Calculated properties

With AM05, we obtain for Al2In4AsPSb4 [C2] (remark: doubtful: it includes the strain energy of another functional's geometry) a formation energy referenced to the Imm2 phases of In2AlPSb2 and In2AlAsSb2 of -0.602 meV per atom.